When CoPt3O6 in Cmmm (under 2 GPa) is calculated with PBEsol (remark: not the ground state), the lowest optical phonon at the zone centre (negative if imaginary) is 112.2 cm⁻¹.
We ran HSE06+D3(BJ) on In2S3 in C2/m and found that its lowest optical phonon at the zone centre (negative if imaginary) is -53.26 cm⁻¹.
We ran PBEsol on ScZr3Ga2 in P-4m2 and found that its lowest optical phonon at the zone centre (negative if imaginary) is 74.64 cm⁻¹, its resistivity from phonons at 300 K (in the basal plane) is 53.36 μΩ cm, its resistivity from phonons at 300 K (along c) is 85.20 μΩ cm, its electron-phonon coupling constant λ is 0.568 and its electrons' mean free path at 300 K is 3.085 nm.
We ran r²SCAN on In2GaAl3As6 in P3m1 and found that its lowest optical phonon at the zone centre (negative if imaginary) is 34.72 cm⁻¹, its mean lattice thermal conductivity at 300 K is 20.51 W/(m K), its lattice thermal conductivity across the c axis at 300 K is 25.71 W/(m K) and its mean lattice thermal conductivity at 300 K with a single isotope of each element is 20.58 W/(m K).
We ran SG4 on GeSi10C in P3m1 and found that its lowest optical phonon at the zone centre (negative if imaginary) is 59.85 cm⁻¹.
We ran r²SCAN on BaPdCdGa in R3m (+2% axial strain along [0001] at fixed cross-section) and found that its lowest optical phonon at the zone centre (negative if imaginary) is 59.12 cm⁻¹.
We ran HSE06+D3(BJ) on HfSe2 in R-3m and found that its lowest optical phonon at the zone centre (negative if imaginary) is 108.6 cm⁻¹.
When NbPt2 in Immm (+3% uniaxial strain along [010], other dimensions held) is calculated with PBEsol, the lowest optical phonon at the zone centre (negative if imaginary) is 96.15 cm⁻¹.